cubic Th3Co3Sb4 (I-43d) by r²SCAN+rVV10 → maximum local magnetic moment 1.05 Bohr magnetons, saturation magnetisation μ_0M_s 0.16 T, absolute spin polarisation at the Fermi level 100 %, FM stabilisation energy against the most favourable competing order 23 meV per magnetic atom
orthorhombic Ni4GeO6 (Pmma) by DFT-HSE06 → maximum local magnetic moment 1.71 Bohr magnetons, saturation magnetisation μ_0M_s 0.00 T, FM stabilisation energy against the most favourable competing order -73 meV per magnetic atom
rhombohedral Sc2ZrC (R-3m) by DFT-r2SCAN → maximum local magnetic moment 0.56 Bohr magnetons, saturation magnetisation μ_0M_s 0.00 T, absolute spin polarisation at the Fermi level 0.00 %, FM stabilisation energy against the most favourable competing order -17 meV per magnetic atom
trigonal Hf4Mn7Bi4 (P-3m1) by DFT-r2SCAN → maximum local magnetic moment 3.58 Bohr magnetons, saturation magnetisation μ_0M_s 0.00 T, absolute spin polarisation at the Fermi level 0.00 %
tetragonal NaBa4O4 (I4/m) by DFT-r2SCAN (remark: the magnetic order is undecided) → maximum local magnetic moment 0.05 Bohr magnetons, saturation magnetisation μ_0M_s 0.05 T
orthorhombic Sc3As (Cmcm) by DFT-r2SCAN (remark: the magnetic order is undecided) → maximum local magnetic moment 0.23 Bohr magnetons, saturation magnetisation μ_0M_s 0.12 T, absolute spin polarisation at the Fermi level 12 %, FM stabilisation energy against the most favourable competing order 2 meV per magnetic atom
Ni16MoSi7O32 (P-43m) by r²SCAN+U → maximum local magnetic moment 1.70 Bohr magnetons, saturation magnetisation μ_0M_s 0.00 T, FM stabilisation energy against the most favourable competing order -26.2 meV per magnetic atom
monoclinic Co7CrAs16O48 (C2/m) by r²SCAN+U → maximum local magnetic moment 3.22 Bohr magnetons, saturation magnetisation μ_0M_s 0.02 T, FM stabilisation energy against the most favourable competing order -7 meV per magnetic atom
rhombohedral Mo5O12 (R-3c) by r²SCAN+U → maximum local magnetic moment 1.63 Bohr magnetons, saturation magnetisation μ_0M_s 0.00 T, FM stabilisation energy against the most favourable competing order -29 meV per magnetic atom
tetragonal Fe9Ga (P4/m) by DFT-r2SCAN → maximum local magnetic moment 2.83 Bohr magnetons, saturation magnetisation μ_0M_s 2.28 T, absolute spin polarisation at the Fermi level 46 %, FM stabilisation energy against the most favourable competing order 72 meV per magnetic atom
tetragonal KMnZnAs2 (I-4m2) by DFT-r2SCAN → maximum local magnetic moment 3.88 Bohr magnetons, saturation magnetisation μ_0M_s 0.40 T, absolute spin polarisation at the Fermi level 100 %, FM stabilisation energy against the most favourable competing order 56 meV per magnetic atom
orthorhombic GdYAl2O6 (Pmn2_1) by DFT-r2SCAN (remark: the magnetic order is undecided) → maximum local magnetic moment 6.86 Bohr magnetons, saturation magnetisation μ_0M_s 0.79 T, FM stabilisation energy against the most favourable competing order 0.0 meV per magnetic atom